Si-H bond oxidation by HOCl in aqueous solution (Si cluster model SiH(SiH$_{3}$)$_{2}$-H), one-step oxidation, [etchant] = 1 M, 3 extra explicit H2O | r²SCAN-D4/SMD//B3LYP-D4 (remark: this method missed its lab check; B3LYP-D4 and ωB97M-V disagree, so the saddle may be misplaced) | largest free energy barrier at 25 °C measured from the reactants or any preceding minimum 85.7 kJ mol⁻¹ | log10 of the pseudo-first-order Eyring rate constant per bond in s⁻¹ at 25 °C and 1 mol/L etchant -2.2
YBr$_{2}$ + Br⁻ channel of DEA to gaseous YBr$_{3}$ | CCSD(T)//ωB97X-D3(BJ) (remark: not checked against measurements) | thermochemical threshold at 0 K 1.39 eV
the gas-phase dissociation CrO(OH) → Cr(OH) + O | PBE0-D3(BJ)//ωB97X-D3(BJ) (remark: not checked against measurements) | BDE at 0 K 5.04 eV
beta-Ga2O3 (space group C2/m), interstitial N, charge +2, C1 symmetry, atom: the defect's N, with 2 O and 1 Ga as neighbours | r²SCAN | largest eigenvalue of the on-site force-constant matrix (all other atoms held fixed) 55.6 eV/Å² | intermediate principal value of the onsite force-constant tensor Φ$_{ii}$ (all other atoms clamped) 31.6 eV/Å² | on-site force constant along the softest direction (all other atoms fixed) 4.65 eV/Å²
SiI$_{3}$OCH$_{3}$ adsorbed on the (10$\bar{1}$2) facet of NbSi$_{2}$ with Si as the terminating layer | optB88-vdW//rev-vdW-DF2 (remark: the same calculation in rev-vdW-DF2 missed its lab check on binding energies) | harmonic ΔG$_{ads}$ at 200 °C, 10 Pa 0.54 eV | harmonic ΔG$_{ads}$ at 300 °C, 10 Pa 0.83 eV | harmonic ΔG$_{ads}$ at 400 °C, 10 Pa 1.11 eV
4H-SiC, P–C complex (P$_{\mathrm{Si}}$–C$_{\mathrm{i}}$), 4H polytype, charge 0, spin 1/2, on the hexagonal site of Si, about Cs symmetry, nucleus: Si with 5 C at 1.86 to 2.21 Å, 2.21 Å from the atom with the most spin, mean of 2 alike | HSE06 (remark: the isotropic part lacks core polarization) | ²⁹Si principal hyperfine coupling constant (smallest in magnitude) -41.8 MHz | intermediate-magnitude principal value of the ²⁹Si hyperfine tensor -44.2 MHz | largest-magnitude principal component of A(²⁹Si) -52.3 MHz
ScAl$_{3}$ (space group Pm$\bar{3}$m), free-standing (111) slab, 0.71 nm thick,, 3 atomic planes, ordered array of 3.5 H adatoms per nm² on the upper surface | PBEsol on rescaled r²SCAN geometries (remark: not checked against measurements) | energy of adsorption per hydrogen atom from 1/2 H$_{2}$, negative when bound, neglecting zero-point vibrations -0.50 eV
OH-terminated amorphous Al$_{2}$O$_{3}$ (7.2 OH nm⁻²), reaction CoCp(CO)2 → Co(C5H5)(CO)* + CO (CoCp(CO)2 = dicarbonyl(cyclopentadienyl)cobalt), lateral cell area: 1.11 nm² | HSE06-D3(BJ)//r²SCAN+rVV10 (remark: r2SCAN+rVV10 missed its lab check on barriers; includes a surface proton's move; its electronic state is in doubt; one patch of a glass that a learned potential made; the slab has a lower form) | surface reaction barrier starting from the adsorbed state 1.39 eV
gas-phase reaction ZnMe(tBu) → ZnHMe + Me2C=CH2 | transition-state theory on ωB97M(2)//PBE0-D3(BJ) (remark: not checked against measurements) | base-10 logarithm of the high-pressure limiting rate constant (in s⁻¹) at 200 °C -8.4 | base-10 logarithm of the high-pressure limiting rate constant (in s⁻¹) at 300 °C -4.5 | base-10 logarithm of the high-pressure limiting rate constant (in s⁻¹) at 400 °C -1.7
gas-phase dissociation Mg(OH)(OtBu)⁻ → Mg(OH)⁻ + OtBu | ωB97M-V//ωB97X-D3(BJ) (remark: not checked against measurements) | energy change on dissociation at 0 K 3.27 eV
neutral Co atom interacting with a neutral Nb atom in vacuum, lowest state found, classical two-body scattering using the repulsive portion of V(R), COM collision energy | scalar-relativistic ωB97M-V (remark: not checked against measurements) | cross section for momentum transfer at an energy of 100 eV 3.57 Å² | cross section for momentum transfer at an energy of 300 eV 2.33 Å² | cross section for momentum transfer at an energy of 1000 eV 1.35 Å² | cross section for momentum transfer at an energy of 3000 eV 0.718 Å²
elementary step Ta(NH)F* → Ta(HF)N* on the N termination of ε-TaN(10$\bar{1}$1) | optB88-vdW//rev-vdW-DF2 (remark: this method puts whole depositions too far uphill) | energy of reaction with all species adsorbed separately 3.19 eV
polar Pca2₁ HfO$_{2}$ with cation-site fractions of 6.25% Sc and 3.12% W, cell and ions relaxed to zero stress, single Hf$_{29}$Sc$_{2}$WO$_{64}$ SQS cell | r²SCAN+rVV10 | ECN(Sc) 6.5 | average first-shell bond length of Sc 2.149 Å | ECN(Hf) 6.7 | average first-shell bond length of Hf 2.129 Å | ECN(W) 6.3 | average first-shell bond length of W 1.968 Å
polar Pca2₁ Hf$_{0.5}$Zr$_{0.5}$O$_{2}$ with cation-site fractions of 12.5% Gd and 12.5% Ta, fully relaxed at zero stress, one Hf$_{12}$Zr$_{12}$Gd$_{4}$Ta$_{4}$O$_{64}$ special quasirandom structure, uniform switching path that exchanges the polar and spacer layers | r²SCAN+rVV10 (remark: not checked against measurements; another path to the same state is lower) | transition-state energy for polarization switching, relative to the initial polar state 69.0 meV per formula unit
diamond cubic Si (space group Fd$\bar{3}$m), interstitial Nb (Nb$_{\mathrm{i}}$), total spin moment of 3 μB in the +2 charge state and 2 μB in the +1 charge state | DD-r²SCAN (remark: such barriers missed their lab check, and real ones can be far lower) | classical hole capture barrier at charge +1 from the configuration coordinate diagram 0.06 eV | hole capture barrier from Marcus theory (initial charge state +1) 0.06 eV
Co solute at the Σ13(431)[$\bar{1}$11] symmetric tilt grain boundary of fcc Cu, substitutional at Cu site, 1.02 solute atoms/nm² | LDA + Landauer transport (remark: the same calculation in r2SCAN missed its lab check on pure metals' clean boundaries; the functionals differ widely on the added resistance; what a magnetic solute adds depends strongly on the functional; may not be converged) | spin-up specific resistance 0.302 fΩ m² | spin-down channel area-specific resistance 0.716 fΩ m²
neutral Cu atom interacting with a neutral Ba atom in vacuum, lowest state identified, spin-unrestricted SCF | scalar-relativistic Hartree-Fock (remark: unlike r2SCAN's) | difference between the numbers of majority- and minority-spin electrons at 1.6 Å 3
3C-GaP, W at the Ga position (W$_{\mathrm{Ga}}$), charge -1, defect conc. 1E20 cm-3, w/o free-carrier scattering | r²SCAN + T-matrix and Boltzmann transport (remark: this method missed its lab check on dopants that give free carriers; the defect's scattering is probably a little low) | loss of lattice thermal conductivity (LTC) at 300 K 60 % | increase in thermal resistivity at 300 K 15 m K/kW
bare monoclinic ZrO2(-111), ordered monolayer of the thiol C8H18S (R-SH → RS* + H*, R = octyl, H* on a surface anion) | r²SCAN+rVV10 on rev-vdW-DF2 geometries (remark: this kind of calculation missed its lab check; at one density or more, protons moved, so the layer isn't quite the equation's product) | packing density with the lower energy per molecule (2.25 vs. 4.51) 2.25 molecules/nm²
aqueous-phase Ge–N bond scission by F⁻ in the model cluster Ge(OH)$_{3}$-NHGe(OH)$_{3}$ for the oxidised surface of germanium nitride, extra explicit waters: 3, etchant: 1 M, mechanism: associative | ωB97M-V/SMD//B3LYP-D4 (remark: this method missed its lab check) | largest free energy barrier at 25 °C measured from the reactants or any preceding minimum 51.0 kJ mol⁻¹ | log10 of the pseudo-first-order Eyring rate constant per bond in s⁻¹ at 25 °C and 1 mol/L etchant 3.9 | log_10 of the second-order transition-state theory rate constant per bond in M⁻¹ s⁻¹ (25 °C, dilute limit) 3.9
gaseous Ru(acac)(CO)2, name: (acetylacetonato)dicarbonylruthenium | ωB97M-V//ωB97X-D3(BJ) | Ru 4d contribution to the orbital occupied by the extra electron at the optimized anion geometry 77 % | Ru 5s contribution to the orbital occupied by the extra electron at the optimized anion geometry 19 % | RMS radius of the excess-electron orbital in the relaxed anion 1.4 Å
Cl-terminated Ge(100)-(2×1), one Cl per dimer atom, etch step (*Ge)2GeCl2 + Cl(g) → (*Ge)GeCl3 + *Ge• (Cl• breaking the Ge-Ge back bond; once the site has reacted with 1 Cl2), lateral cell area of 1.28 nm² | r²SCAN+rVV10 (remark: this method missed its lab check on barriers; includes the strain of a crowded layer; semilocal DFT tends to lower or remove radicals' barriers; the path was followed in a higher electronic state) | E(TS) − E(adsorbed state) 0.11 eV | E$_{a}$,rev 2.05 eV
beta-Si$_{3}$N$_{4}$, B–C complex (B$_{\mathrm{Si}}$–C$_{\mathrm{Si}}$), charge state 0, C1 symmetry | r²SCAN | shortest C–N bond length at the defect 1.343 Å | average B–N bond length over 3 bonds to the defect B 1.570 Å | total magnetic moment (spin contribution) 1 μ_B
reaction [BiF$_{4}$(H$_{2}$O)]⁻ + F⁻ ⇌ [BiF$_{5}$]²⁻ + H$_{2}$O in aqueous solution | LC-ωPBE-D3(BJ)/SMD//B3LYP-D4 with no outer waters (remark: the same calculation in ωB97M-V/SMD missed its lab check; the method's mean absolute error on like measurements is 8.8 log units) | binding constant expressed as log10 K at 25 °C 8.0